First-principles data

Within PET-OMAD-S (machine-learned potential), a neutral V vacancy (site 3 of 5) in V14MoIr (P4/mmm) (32-atom cell, from the pure elements) is found to have a formation enthalpy of 2.21 eV.

The (100) surface plane of ScLiK2Cl6 (#87) (6.9 Å thick film) was studied in HSE06 hybrid DFT, where its calculated minimum direct band gap equals 5.647 eV.

Within DFT (PBEsol), InLa3Mg2 (#123) is found to have a mean atomic volume of 29.8 Å3/atom.

Within PET-OMat-S (machine-learned potential), a Hg dopant on a Cu site in stannite-type ZnCu2GeTe4 (1 of 8 replaced) is found to have a substitution energy E_sub of 0.38 eV.